Formula	Symmetry	Functional	Absorption of a small sphere in water (400 to 700 nm) [μm²/μm³]	Absorption of a small sphere in water (700 to 1350 nm) [μm²/μm³]
tetragonal BaPb$_3$Pt	I4mm, no. 107	r2SCAN meta-GGA	17	4.6
orthorhombic IrLaNi	Imma, no. 74	r2SCAN meta-GGA	13	3.2